Simulation summary

DFT-PBEsol gives monoclinic Zn₅HgTe₆ in Cm (-2% equibiaxial strain in (100)) a volume of 28.2 Å³ per atom.
DFT (LDA) predicts that tetragonal AgTe₂Se in I4/mmm (remark: doubtful) has a density of states within about 0.2 eV of the Fermi level of 0.501 states/eV per atom.